DFT results

Q: What does derived from G₀W₀@r2SCAN (with r2SCAN's spin-orbit coupling added) give for ilmenite-type cadmium metastannate?
A: The theoretical G0W0+SOC band-gap mismatch relative to a target of 2.3 eV is 0.78 eV.

Q: What does derived from G₀W₀@r2SCAN (with r2SCAN's spin-orbit coupling added) give for bismuth selenoiodide (space group Pnma)?
A: The theoretical G0W0+SOC band-gap mismatch relative to a target of 2.3 eV is 0.69 eV.